Simulation summary

Formula  Space group  System  Method  Computed band gap [eV]
PtV3Zr2(10-10)  P6_3/mmc, hexagonal  13.2 Å thin film  HSEsol  0.00